Mg₃NiO₄ (Pm3̄m) by HSE06, on the structure from r2SCAN+U -> ε∞ (HSE06) 3.54